First-principles data

Q: What does mTASK give for PO2 (I41/amd)?
A: The density of states within about 0.2 eV of the Fermi level is 0.227 states/eV per atom.